Calculated properties

| Crystal | System | Functional | Remark | Length of the Si-H bond, charge +1 [Å] | Harmonic Si-H stretch wavenumber, charge state +1 [1/cm] | Anharmonic Si–H stretching frequency, charge state +1 [1/cm] | Harmonic Si-D stretching-mode wavenumber in the +1 charge state [1/cm] | Anharmonic stretch wavenumber of the Si-D bond, charge +1 [1/cm] |
|---|---|---|---|---|---|---|---|---|
| near-interface N vacancy complexed with 2 H atoms for Si3N4 on the polar faces of Al0.25Ga0.75N | 1.2 Å deep in a-Si3N4 beyond interface no. 1 (metal-polar Al0.25Ga0.75N(0001)) | r2SCAN | one site in one model; this method missed its lab check | 1.506 | 2024 | 1954 | 1456 | 1419 |